Calculated properties

| Formula | Space group | Case | Functional | Ionization energy [eV] |
|---|---|---|---|---|
| monoclinic BaTeO3 (001) surface | P21/m | O-terminated, with Te beneath, from the bulk band edges | DFT-HSE06 | 5.8 |